## Mg₆HgTe₇ [R3m]
PET-OMAD-S (machine-learned potential) results
elastic stiffness constant C44: 8.05 GPa
Voigt-Reuss-Hill Poisson ratio ν_VRH: 0.394
longitudinal wave speed cL in a polycrystal: 3.455 km/s
aggregate shear-wave velocity VS: 1.446 km/s
Debye temperature (elastic): 151.1 K

## BaHgS₂ [R3̄m]
DFT (PBE) results
elastic stiffness constant C44: -0.58 GPa